First-principles data

hexagonal Na3Bi(0001) surface (P63/mmc), 14.4 Å film / r²SCAN / surface energy σ 0.28 J/m2
Ca2Zn2S3Se (P3m1), (11-20) surface, 8.3 Å film / LDA (remark: doubtful: it includes the strain energy of another functional's geometry) / surface energy σ 0.48 J/m2
RuVO4(100) surface (Cmmm), 13.0 Å film / PBEsol / surface energy σ 1.09 J/m2
FeMoAs2(100) surface (Pmn21), 5.0 Å film / PBE / surface energy σ 1.07 J/m2
gudmundite (FeSbS), (010)-oriented surface, 5.8 Å film / PBEsol (remark: doubtful) / surface energy σ 1.19 J/m2
L10 NiPt(110) surface (P4/mmm), 17.1 Å film / PBEsol / surface energy σ 2.47 J/m2
Ag(111) surface (Fm-3m), 4.7 Å film / CHGNet 0.3.0 (machine-learned potential) / surface energy σ 0.48 J/m2; vs expt.: Ag (Fm-3m): mean surface energy = 1.086 J/m²
InGa2B2P5(100) surface (I-4m2), 5.4 Å film / PBEsol / surface energy σ 0.94 J/m2